Simulation summary

Calculations on V3AlO6 (R3) with PW91 yield an E_form of -2.14 eV per atom.
With r²SCAN, we obtain for potassium aluminum tetrafluoride (KAlF4) (I-4m2) (remark: doubtful: it includes the strain energy of another functional's geometry) an E_form of -3.51 eV per atom.
Calculations on LuScAl2O6 (P4/mmm) with PBE yield an E_form of -2.97 eV per atom.
Calculations on Ba2PbSnO6 (Fm-3m) with MACE-MPA-0 (machine-learned potential) yield an E_form of -2.07 eV per atom.